Simulation summary

transition-state theory on rev-vdW-DF2//r²SCAN+rVV10 run on amorphous HfO2 surface bearing 6.7 OH groups per nm², reaction O-H* + Hf(NEtMe)4 → O-Hf(NEtMe)3* + HNEtMe (Hf(NEtMe)4 = tetrakis(ethylmethylamido)hafnium), 10 Pa gas pressure, 1.19 nm² cell (remark: this method missed its lab check on sticking probabilities; an upper limit; crowded by its periodic images; includes a rearrangement of the surface; one patch of a glass that a learned potential made) finished: log10 of the net rate per site in s⁻¹, ignoring competing reactions (150 °C) = 4.1, log10 of the net rate per site in s⁻¹, ignoring competing reactions (250 °C) = 4.1, log10 of the net rate per site in s⁻¹, ignoring competing reactions (350 °C) = 4.0, log10 of the net rate per site in s⁻¹, ignoring competing reactions (450 °C) = 3.9
transition-state theory on ωB97M-V//r²SCAN+rVV10 run on amorphous SiO2 surface bearing 4.1 OH groups per nm², reaction O-H* + Ru(EtCp)2 → O-Ru(EtCp)* + EtCpH (Ru(EtCp)2 = bis(ethylcyclopentadienyl)ruthenium) at a full inhibitor layer of trimethoxy(phenyl)silane (bound by SiPh(OMe)3 + H* → SiC8H11O2* + CH4O; 2.1 per nm²), less one molecule per cell,, 10 Pa gas pressure, 1.45 nm² cell (remark: not checked against measurements; one patch of a glass that a learned potential made; the product can fall back, so it assumes a further step that takes 1 s; the reference layer relaxed to a lower form; the slab has a lower form; with estimated vibrations) finished: log10 of the net rate per site in s⁻¹, ignoring competing reactions (250 °C) = -15.3, log10 of the net rate per site in s⁻¹, ignoring competing reactions (350 °C) = -12.2
transition-state theory on optB88-vdW//r²SCAN+rVV10 run on bare Cu(111), reaction Ru(EtCp)2 → C14H17Ru* + H* (by C-H scission; Ru(EtCp)2 = bis(ethylcyclopentadienyl)ruthenium) at a full inhibitor layer of butanoic acid (bound by nPrCOOH → C4H7O2* + ½ H2; 6.1 per nm²), 1.48 nm² cell, gas at 10 Pa (remark: not checked against measurements; a surface atom is drawn up, over an unknown barrier; from a constrained structure, not a true saddle; the final products' energy is unknown; with estimated vibrations) finished: log10 of the net rate per site in s⁻¹, ignoring competing reactions (150 °C) = -38.0, log10 of the net rate per site in s⁻¹, ignoring competing reactions (250 °C) = -30.8, log10 of the net rate per site in s⁻¹, ignoring competing reactions (350 °C) = -25.9
transition-state theory on rev-vdW-DF2//r²SCAN+rVV10 run on bare ruthenium(0001), reaction [C4H7O]* + HfCp2Me2 → Me* + [C4H7O]Hf(C5H5)2Me* (HfCp2Me2 = bis(cyclopentadienyl)dimethylhafnium) at a full inhibitor layer of butanal (bound by butanal → C4H7O* + ½ H2; 3.8 per nm²), less one molecule per cell,, 10 Pa gas pressure, 1.57 nm² cell (remark: not checked against measurements; from a constrained structure, not a true saddle; the product can fall back, so it assumes a further step that takes 1 s; with estimated vibrations) finished: log10 of the net rate per site in s⁻¹, ignoring competing reactions (150 °C) = 4.0, log10 of the net rate per site in s⁻¹, ignoring competing reactions (250 °C) = 1.3, log10 of the net rate per site in s⁻¹, ignoring competing reactions (350 °C) = -1.3
transition-state theory on optB88-vdW//r²SCAN+rVV10 run on pristine (100) surface of TiN, reaction MoO2Cl2 → MoO2Cl* + Cl* at a full inhibitor layer of p-toluidine (bound by toluidine → C7H8N* + ½ H2; 5.6 per nm²), 10 Pa gas pressure, 1.78 nm² cell (remark: not checked against measurements; from a constrained structure, not a true saddle; the final products' energy is unknown; the inhibitors move aside, over an unknown barrier; with estimated vibrations) finished: log10 of the net rate per site in s⁻¹, ignoring competing reactions (250 °C) = -37.4, log10 of the net rate per site in s⁻¹, ignoring competing reactions (400 °C) = -29.5, log10 of the net rate per site in s⁻¹, ignoring competing reactions (550 °C) = -24.5
transition-state theory on optB88-vdW//r²SCAN+rVV10 run on W(110)-(2×1)-O (0.5 ML, threefold hollow sites), reaction [C6H6N]* + MoO2Cl2 → Cl* + [C6H6N]MoO2Cl at a full inhibitor layer of aniline (bound by aniline → C6H6N* + ½ H2; 3.5 per nm²), 10 Pa gas pressure, 1.70 nm² cell (remark: not checked against measurements; an unconfirmed saddle; with estimated vibrations) finished: log10 of the net rate per site in s⁻¹, ignoring competing reactions (250 °C) = -13.7, log10 of the net rate per site in s⁻¹, ignoring competing reactions (400 °C) = -10.8, log10 of the net rate per site in s⁻¹, ignoring competing reactions (550 °C) = -9.0